{"compound": "Hf1 Sb1 V1", "space_group": "I4/mmm, #139", "system": "+0.5% biaxial strain in the (110) plane", "method": "BEEF-vdW", "D(E) averaged from about 0.2 eV below to about 0.2 eV above E_F [states/eV per atom]": 0.584, "E_strain [meV per atom]": 0.934, "average in-plane stress (σ_xx + σ_yy)/2 (tensile > 0) [GPa]": 1.581}
{"compound": "Cr1 Hf1 N2 W2", "space_group": "P4mm, #99", "method": "optB88-vdW", "D(E) averaged from about 0.2 eV below to about 0.2 eV above E_F [states/eV per atom]": 0.362}